Computed values

compound, theory, remark, Ev(film) - Ev(substrate) [eV], Ec(film) - Ec(substrate) [eV]
"InN (11-20)/BaSnO3 (110) interface, coincidence cell 2", r²SCAN+rVV10 with HSE06 band edges, -, 1.70, -0.198
RbCl (100)/hexagonal MoTe2 (0001) interface, r²SCAN+rVV10 with HSE06 band edges, -, -2.15, 2.94
Ba3V2O8 (01-12)/LaCrO3 (100) interface, r²SCAN+rVV10 with HSE06 band edges, -, -1.92, -0.987
"YAlO3 (100)/La2Zr2O7 (110) interface, coincidence cell 2", r²SCAN+rVV10 with HSE06 band edges, -, -0.916, 0.893
NaCl (100)/NaInS2 (10-14) interface, r²SCAN+rVV10 with HSE06 band edges, -, -1.95, 1.93
BeO (11-20)/K3P (0001) interface, r²SCAN+rVV10 with HSE06 band edges, -, -6.15, 2.58
SnO2 (100)/Sc2O3 (100) interface, r²SCAN+rVV10 with HSE06 band edges, -, -0.824, -3.66
LiF (100)/OsAl2 (001) interface, r²SCAN+rVV10 with HSE06 band edges, -, -6.92, 3.90
ZnWO4 (110)/InP (110) interface, r²SCAN+rVV10 with HSE06 band edges, -, -3.00, -0.0379
TiO2 (101) [P4_2/mnm]/hexagonal MoS2 (0001) interface, r²SCAN+rVV10 with HSE06 band edges, -, -1.48, 0.453
BaCl2 (100)/AlAs (110) interface, r²SCAN+rVV10 with HSE06 band edges, -, -3.92, 0.354
AlP (100)/TiO2 (112) [I4_1/amd] interface, r²SCAN+rVV10 with HSE06 band edges, -, 2.43, 1.10
Ag2BaSnSe4 (001)/ScAlN2 (110) [wurtzite (10-10)] interface, r²SCAN+rVV10 with HSE06 band edges, -, 1.40, -1.94
Pnma Mg2SiO4(100) on Pna21 MgSiN2(120), r²SCAN+rVV10 with HSE06 band edges, -, -2.08, -0.889
"P42/mnm MgF2(101) on Pa-3 SrN2O6(111), fit 2", r²SCAN+rVV10 with HSE06 band edges, -, -1.70, 2.15
Ba5Ta4O15 (0001)/CsF (100) interface, r²SCAN+rVV10 with HSE06 band edges, -, 1.65, -1.35
SrO (100)/rhombohedral Ga2O3 (01-12) interface, r²SCAN+rVV10 with HSE06 band edges, -, 0.304, 0.444
hexagonal GaN (0001)A/hexagonal BN (0001) interface, r²SCAN+rVV10 with HSE06 band edges, -, -1.23, -3.55
Fm-3m RbI(100) on Pnma CsPbBr3(010), r²SCAN+rVV10 with HSE06 band edges, -, -0.746, 2.19
"CaO (100)/monoclinic HfO2 (10-1) interface, coincidence cell 2", r²SCAN+rVV10 with HSE06 band edges, -, 0.311, -0.0417
I41/amd ScVO4(100) on P42/mnm TiO2(110), r²SCAN+rVV10 with HSE06 band edges, -, -0.865, -0.100
Fm-3m ZrO2(111) on P21 Te2O5(10-1), r²SCAN+rVV10 with HSE06 band edges, -, 0.00615, 1.67
ZnSe (110)/BaSnO3 (110) interface, r²SCAN+rVV10 with HSE06 band edges, -, 2.74, 2.49
P63/mmc BaAgSb(10-10) on F-43m GaN(110), r²SCAN+rVV10 with HSE06 band edges, -, 2.74, 0.0945
BaO (100)/MoSe2 (0001) interface, r²SCAN+rVV10 with HSE06 band edges, -, 0.232, 2.06
MgTe2 (100)/K2PtCl4 (001) interface, r²SCAN+rVV10 with HSE06 band edges, -, 0.0102, -1.32
BaF2 (111)/SnO (001) interface, r²SCAN+rVV10 with HSE06 band edges, -, -4.46, 4.14
"NaCl (100)/PrOCl (001) interface, coincidence cell 2", r²SCAN+rVV10 with HSE06 band edges, 4f levels left out, 0.404, 1.20
orthorhombic BiVO4 (010)/ZnO (10-10) interface, r²SCAN+rVV10 with HSE06 band edges, -, -0.680, 0.348
SrTiO3 (100)/BaS (100) interface, r²SCAN+rVV10 with HSE06 band edges, -, -1.46, -1.18
LiBr (100)/Bi2TeO6 (010) interface, r²SCAN+rVV10 with HSE06 band edges, -, 0.415, 3.58
YSF (0001)/rhombohedral Al2O3 (0001) interface, r²SCAN+rVV10 with HSE06 band edges, -, 1.61, -3.06